{"compound": "Ni1 Sn2 Zn1", "space_group": "P-3m1, No. 164", "system": "under biaxial strain of -2% in the (0001) plane", "method": "r²SCAN", "remark": "doubtful", "energy relative to the unstrained cell [meV/atom]": 8.770}
{"compound": "Mo1 S2 Te2 V1", "space_group": "P3m1, No. 156", "method": "HSE", "largest spin moment on one atom [μB]": 1.049}
{"compound": "C5 Cr1 Ta4", "space_group": "R-3m, No. 166", "method": "SevenNet-l3i5 (machine-learned potential)", "remark": "without LO-TO splitting", "highest zone-center phonon frequency [cm⁻¹]": 631}
{"compound": "Nb3 Re1 S4 Se4", "space_group": "P3m1, No. 156", "method": "PBE+D3(BJ)", "density [g/cm³]": 6.461, "mean distance to the nearest neighbour [Å]": 2.498, "lattice constant a [Å]": 3.339, "lattice constant c [Å]": 24.20, "mean distance from the Re site to its 6 nearest neighbours [Å]": 2.464}
{"compound": "Cd1 Cr1 O4", "space_group": "I4₁/amd, No. 141", "method": "GGA-PBEsol", "formation energy [eV per atom]": -1.58}
{"compound": "B2 N1 P1", "space_group": "C2/m, No. 12", "method": "rVV10", "formation energy [eV per atom]": -0.29}
{"compound": "ordered TiSi₀.₅Ge₁.₅", "space_group": "C2, No. 5", "system": "uniaxially strained by +1% along [001]", "method": "GGA-PBE", "volume [Å³ per atom]": 15.7}
{"compound": "BaSrSb4O12", "space_group": "P2/m", "method": "GGA-PBE", "calculated band gap [eV]": 3.04}
{"compound": "ZrSi4CGe4", "space_group": "Cm", "method": "GGA-PBEsol", "calculated band gap [eV]": 0.00}
{"compound": "Fe1 Se1", "system": "nanosheet, +1% in-plane biaxial strain", "method": "WC", "remark": "doubtful", "calculated band gap [eV]": 0.00}
{"compound": "SnGeO4", "space_group": "Cmmm", "system": "+1.5% shear strain between [010] and [001]", "method": "GGA-PBE", "mean distance to the nearest neighbour [Å]": 1.947, "shortest distance from O to its first shell of neighbours [Å]": 1.909, "longest distance from O to its first shell of neighbours [Å]": 2.108}
{"compound": "hexagonal Pd₂Si", "method": "r²SCAN", "remark": "without LO-TO splitting", "highest zone-center phonon frequency [cm⁻¹]": 358}
{"compound": "ordered GeS₀.₅Se₀.₅", "system": "nanosheet, uniaxial Δa/a0 = +4% at fixed transverse dimensions, with a the shortest lattice vector", "method": "CHGNet 0.3.0 (machine-learned potential)", "remark": "doubtful: it relaxed to a cell whose proportions differ from the given one's by over 8%", "lowest optical phonon at the zone centre (negative if imaginary) [cm⁻¹]": 44.05}
{"compound": "Ag1 Al2 Cu1", "space_group": "P4/mmm, No. 123", "method": "GGA-PBE", "volume [Å³ per atom]": 15.3}
{"compound": "ordered Mg₀.₂₅Cd₀.₅Hg₀.₂₅S", "space_group": "Amm2, No. 38", "method": "GGA-PBE", "calculated smallest direct gap [eV]": 0.840}
{"compound": "TaNiSi2", "space_group": "I4/mmm", "system": "at 2.5 GPa", "method": "GGA-PBEsol", "volume [Å³ per atom]": 13.1}
{"compound": "Ag1 Li1 Se1", "space_group": "P4/nmm, No. 129", "system": "under biaxial strain of +1% in the (001) plane", "method": "GGA-PBEsol", "volume [Å³ per atom]": 17.4}
{"compound": "MAX-phase Nb₂CGe", "method": "GGA-PBEsol", "formation energy [eV per atom]": -0.64}
{"compound": "ZnCdCuO3", "space_group": "P4mm", "method": "HSE", "remark": "doubtful: a missing or small moment may come from starting with too little spin, or none", "net magnetic moment [μB per atom]": 0.00}
{"compound": "face-centered cubic Ag", "experiment": "bulk modulus = 103.6 GPa", "method": "LAK", "bulk modulus [GPa]": 78}
{"compound": "TaMoC2", "space_group": "P4/mmm", "method": "PET-MAD-S 1.6 (machine-learned potential)", "shear modulus (Hill average) [GPa]": 120.9, "Young's modulus (Hill average) [GPa]": 317.6, "elastic constant C11 [GPa]": 428.0, "elastic constant C12 [GPa]": 309.4, "elastic constant C13 [GPa]": 113.9, "elastic constant C33 [GPa]": 622.1}
{"compound": "O3 Pb1 Zr1", "space_group": "P4mm, No. 99", "system": "under biaxial strain of -1% in the (001) plane", "experiment": "unstrained O3 Pb1 Zr1 (Pbam): density = 8.3 g/cm³", "method": "GGA-PBEsol", "lattice constant a [Å]": 4.076, "lattice constant c [Å]": 4.305, "density [g/cm³]": 8.043, "mean distance to the nearest neighbour [Å]": 2.125, "shortest distance from Zr to its first shell of neighbours [Å]": 1.971, "longest distance from Zr to its first shell of neighbours [Å]": 2.333}
{"compound": "HfCl4", "space_group": "P2/c", "system": "+0.5% uniaxial strain along [001]", "method": "PBE+D3(BJ)", "energy relative to the unstrained cell [meV/atom]": -0.038, "uniaxial stress, positive in tension [GPa]": 0.174}
{"compound": "As1 Bi1 Ga2", "space_group": "P-4m2, No. 115", "system": "under biaxial strain of -1.5% in the (110) plane", "method": "r²SCAN", "calculated band gap [eV]": 0.00}
{"compound": "CsNaNiF6", "space_group": "F-43m", "method": "mBJ", "mean electron effective mass [electron masses]": 8.12}
{"compound": "ordered In₀.₅GaAl₀.₅O₃", "space_group": "R3, No. 146", "method": "HSE06@PBE", "calculated smallest direct gap [eV]": 4.052}
{"compound": "S3 Ta1 Te1 W1", "space_group": "P3m1, No. 156", "method": "rev-vdW-DF2", "volume [Å³ per atom]": 20.2}
{"compound": "ordered AlTe₀.₂₅Se₀.₂₅S₀.₅", "space_group": "R3m, No. 160", "method": "PBE+D3(BJ)", "formation energy [eV per atom]": -0.64}
{"compound": "Hf1 Zn3", "space_group": "Pm-3m, No. 221", "method": "PET-OMAD-S (machine-learned potential)", "volume [Å³ per atom]": 15.8}
{"compound": "Al2 Co1 Ni1", "space_group": "P2₁, No. 4", "method": "DFT-LDA", "density of states within about 0.2 eV of the Fermi level [states/eV per atom]": 0.767}
{"compound": "La4 N2 S3", "space_group": "Pnnm, No. 58", "method": "GGA-PBE", "mean electron effective mass [electron masses]": 0.96}
{"compound": "Se5 Te4", "space_group": "P1, No. 1", "system": "P1 ordering, 22% unlike pairs", "method": "GGA-PBEsol", "calculated band gap [eV]": 0.00}